Simulation summary

Q: What does r²SCAN+rVV10 with HSE06 band edges give for P2₁/c LaTaO₄(100)/Pm3̄m SrTiO₃(110)?
A: The valence band lineup (film measured from the substrate) is -0.0491 eV and the conduction band lineup (film measured from the substrate) is 1.61 eV.

Task: estimate the r²SCAN result for Ti5Si3 on Si(001), with segregated W.
Answer: interfacial energy σ 0.835 J m-2

Q: What does r²SCAN+rVV10 give for the Pnma Ni₂Si(001)/Pnma PbBr₂(100) interface?
A: The d_min (film–substrate) is 2.32 angstrom and the interface dipole barrier is -1.25 eV.

Task: estimate the HSE06 + SOC result for the ZnₓCd₁₋ₓS (x = 0.4375)/CdₓMg₁₋ₓS (x = 0.25) heterojunction grown on GaAs(001).
Answer: conduction band lineup (second layer measured from the first layer) 0.618 eV, valence band lineup (first layer measured from the second layer) 0.577 eV, calculated band gap Eg of the first layer 2.51 eV and calculated band gap Eg of the second layer 3.71 eV

Q: What does r²SCAN+rVV10 give for Pnma Nb2C(011) on Pnnm RuAs2(010)?
A: The d_min (film–substrate) is 2.00 angstrom and the interface dipole barrier is -1.02 eV.

Task: estimate the r²SCAN+rVV10 with HSE06 band edges result for P63/mmc V2AlC(0001) on Cmcm TlI(010) (remark: this method failed a lab check: a barrier's change between two metals on one substrate).
Answer: n-SBH 0.953 eV and p-SBH 1.30 eV

Task: estimate the r²SCAN result for HfRhZn (Cmcm, No. 63).
Answer: B0 166 GPa

Task: estimate the r²SCAN+rVV10 result for the I4₁md TaAs(101)/I4/mmm La₂O₂Te(103) interface, fit 2.
Answer: d_min (film–substrate) 1.89 angstrom and interface dipole barrier 1.64 eV

Q: What does r²SCAN give for Ca2Pd3O8 (R-3m)?
A: The calculated energy band gap is 1.21 eV.

Q: What does a dielectric-dependent hybrid + SOC give for the LaₓY₁₋ₓScO₃ (x = 0.5)/NaTaₓNb₁₋ₓO₃ (x = 0.75) heterojunction grown on SrTiO₃(001) (remark: this method failed a lab check: barrier for electrons)?
A: The conduction band lineup (second layer measured from the first layer) is -2.74 eV.

Q: What does r²SCAN+rVV10 with HSE06 band edges give for R3̄m KTbS₂(101̄4)/P4mm BaTiO₃(210) (remark: 4f levels left out)?
A: The valence band lineup (film measured from the substrate) is 0.922 eV and the conduction band lineup (film measured from the substrate) is 0.778 eV.

Task: estimate the r²SCAN+rVV10 result for the Pm3̄m NbIr₃(111)/P6₃/mmc Ru(0001) interface.
Answer: interfacial work of separation 6.05 J m-2, d_min (film–substrate) 2.67 angstrom and junction contact potential 0.273 eV

Q: What does r²SCAN+rVV10 give for the Pm3̄m KHgF₃(100)/Fd3̄m Ge(100) interface?
A: The interfacial work of separation is 2.22 J m-2, the d_min (film–substrate) is 1.79 angstrom and the interface dipole barrier is 0.222 eV.

Task: estimate the r²SCAN+rVV10 result for Al(111) on SrF2(110) (fluorite structure) (remark: this method failed a lab check: a work of adhesion's change between two substrates).
Answer: interfacial work of separation 0.540 J m-2, Wad (capped at 2γ_metal) 0.542 J m-2 and Young's contact angle 118 °

Task: estimate the r²SCAN+rVV10 result for HfSeS/SnS bilayer.
Answer: interlayer binding energy 16.6 meV/Å², d_int 3.28 angstrom and interfacial dipole step ΔV 0.225 eV

Task: estimate the HSE06 + SOC result for the GaN/AlₓGa₁₋ₓN (x = 0.375) heterojunction grown on Al₀.₇₅Ga₀.₂₅N(0001).
Answer: conduction band lineup (second layer measured from the first layer) 0.443 eV, calculated band gap Eg of the first layer 3.31 eV and calculated band gap Eg of the second layer 4.10 eV